Calculated properties

α-cristobalite SiO2(101) with 4.9 NH2 per nm², etch step (*O)3SiF + HCl(g) → (*O)2SiClF + *OH (HCl breaking the Si-O back bond), 1.63 nm² cell by transition-state theory on RPBE//r²SCAN+rVV10 (remark: r2SCAN+rVV10 missed its lab check on barriers; the surface is metastable, as it has a lower form) → log base 10 of the number of barrier crossings per second per open site from the gas at 25 °C and 1 Torr -24.7, log base 10 of the number of barrier crossings per second per open site from the gas at 250 °C and 1 Torr -13.2, log base 10 of the number of barrier crossings per second per open site from the gas at 600 °C and 1 Torr -6.9